At the r2SCANh level, CuB2PS2 (space group No. 9) shows a formation enthalpy of -0.3 eV atom⁻¹.

According to r2SCANh, Ti2La3N5I2 (space group No. 99) has a formation enthalpy of -1.5 eV atom⁻¹.

According to r2SCAN+rVV10, BeHF (space group Cmc21) has a formation enthalpy of -1.7 eV atom⁻¹.

At the r2SCAN meta-GGA level, CrCsCl2F (space group No. 152) shows a formation enthalpy of -2.1 eV atom⁻¹.

According to r2SCAN meta-GGA, LiNdTeS (space group R-3m) has a theoretical density of 4.93 g cm⁻³ and an E_hull (compound itself excluded from the hull) of 56 meV/atom.

At the r2SCAN meta-GGA level, Mn2Ge (space group No. 194) shows a formation enthalpy of -0.1 eV atom⁻¹.

As measured, BeZrSi (P63/mmc) has a density of 4.95 g/cm³ (filled NiAs type, X-ray diffraction). According to r2SCAN meta-GGA, BeZrSi (space group No. 194) has a theoretical density of 4.89 g cm⁻³, a cohesive energy per atom of 5.50 eV atom⁻¹ and an electronic density of states at the Fermi level N(E_F) of 0.136 per eV per atom.

At the r2SCAN+U level, vanadium(II) fluoride (space group No. 60) shows a net magnetization of 0.0 μB per atom.